Compound  Symmetry  Method  CIE L*  CIELAB a* (+ red, − green)  CIELAB b* (+ yellow, − blue)  CIELAB chroma C*
LaCoSn3  I4mm  r²SCAN  78  2  3  4
tetragonal Pd3Mo  I4/mmm  r²SCAN  84  0.00  -7  7
tetragonal PdNi4Sc5  P4/mmm  r²SCAN  65  8  -1  8
hexagonal In4Pt4Dy  P63/mmc  r²SCAN  77  2  9  9
tetragonal CuPd4Y2As3  P-4m2  r²SCAN  74  2  3  4
triclinic SnZn3  P-1  r²SCAN  86  0.00  -2  2
orthorhombic Zn2Au2PdLa  Cmmm  r²SCAN  77  7  8  10
orthorhombic Zn6Mg6Sc  Immm  r²SCAN  89  0.00  -1  1